r2SCAN, Reuss's bound at 300 K predicts that HfZr₂C₂ in C2/c, No. 15 has a r2SCAN Reuss-averaged bulk modulus at room temperature of 164.5 GPa.